Ir substituting for Ga (Ir_Ga) in gallium arsenide (GaAs) (charge +1, spin 1/2, about C3v symmetry, nucleus: As with 4 Ga at 2.45 to 2.46 Å, 6.22 Å from the atom with the most spin, mean of 3 alike) was studied in DD-PBE0 on HSE06 geometries (remark: sensitive to the k-mesh; rough, as it's sensitive to the k-mesh), where its arsenic-75 quadrupolar coupling constant CQ equals 11.2 MHz.
Within HISS, the vacancy-H pair (V_O–H_i) in m-hafnium oxide (3-fold Hf-coordinated O site, mean distance 2.08 Å, total magnetic moment 0 μB for q = +3 and 1 μB for q = +2) (remark: one charge is never the lowest (negative U); the pair isn't bound at some charges; such values missed their lab check) is found to have a structural relaxation energy of the q = +3 state from the atomic positions of the q = +2 state of 1.36 eV, a Huang–Rhys factor S for relaxation in charge state +3 from the geometry of charge state +2 of 45, a ħΩ (charge +3, +3/+2 configuration coordinate) of 26 meV, a structural relaxation energy of the q = +2 state from the atomic positions of the q = +3 state of 1.35 eV, a Huang–Rhys factor S for relaxation in charge state +2 from the geometry of charge state +3 of 44 and a ħΩ (charge +2, +3/+2 configuration coordinate) of 27 meV.
A Ga atom (bonded to 4 O at 1.79 to 1.86 Å) in amorphous In-Ga-Zn oxide (In:Ga:Zn = 3:2:1) (defect-free, quenched sample 4) was studied in HSE06 on r²SCAN geometries (remark: such values missed their lab check; a learned potential made the glass), where its ⁷¹Ga QCC (C_Q) equals 11.6 MHz.
Within RPBE//rev-vdW-DF2, the reaction CH3OH* → CH3* + OH* on Ir(211) precovered with 1.6 hfac per nm² (1.82 nm² cell, hfac: hexafluoroacetylacetonate) (remark: any barrier to entering the layer is left out) is found to have a saddle-point energy with respect to the gaseous reactant of 0.94 eV.
A Ga atom (bonded to 4 O; 3.56 Å from the defect) at an O vacancy (charge 0; the missing O was bonded to 1 In and 2 Ga; nearest metals Ga at 1.3 Å, Ga at 1.8 Å, In at 2.4 Å, Ga at 3.3 Å and Ga at 3.6 Å) in amorphous In-Ga oxide (In:Ga = 1:5) was studied in LAK on r²SCAN geometries (remark: such values missed their lab check; a learned potential made the glass), where its ⁷¹Ga QCC (C_Q) equals -22.8 MHz.
An O atom (bonded to 3 Ga at 1.83 to 1.98 Å) in non-crystalline Ga-Zn oxide of metal composition Ga:Zn = 1:1 (quenched sample no. 8, free of defects) was studied in r2SCAN (remark: such values missed their lab check; a learned potential made the glass), where its ¹⁷O C_Q equals 4.57 MHz and its quadrupole asymmetry parameter η equals 0.28.
A Br atom (bonded to Si and Co of the surface) of reacted TiBr4 (split into Br3Ti (on Co and Si) and Br (on Co and Si)) on CoSi2(111) without adsorbates, its outer trilayer consisting of one Co plane between two Si planes (coverage 0.91 × 10¹⁴ cm⁻²) was studied in r²SCAN+rVV10 (remark: other products may be lower), where its Br(adsorbate)-Si(surface) bond distance equals 2.29 Å, its Br(adsorbate)-Co(surface) bond distance equals 2.54 Å and its vertical distance above the highest heavy atom of the adsorbate-free surface equals 1.9 Å.
perovskite-phase SrZrO3 with 2 lanthanum substituted for strontium and 1 strontium vacancy for every 8 formula units (lowest-energy ordering sampled, stress-free Pm structure, pseudocubic axes labeled so that a ≤ b ≤ c) was studied in LDA (remark: the same calculation in r2SCAN+rVV10 missed its lab check; the cell is polar, so this may be a frozen ferroelectric's response), where its frequency of the soft mode polarized along a equals 233 1/cm, its ω_soft (E ∥ b) equals 87 1/cm, its ω_soft (E ∥ c) equals 231 1/cm, its soft-mode fraction of the ionic dielectric constant along a equals 0.10, its ratio of the soft-mode dielectric strength to the ionic permittivity along b equals 0.11 and its soft-mode fraction of the ionic dielectric tensor component ε_ion,cc equals 0.10.